Simulation summary

Within vdW-DF-C09, AsSe [C2/c] (at 4.5 GPa) is found to have an enthalpy relative to the Cmc21 phase of -72.41 meV per atom.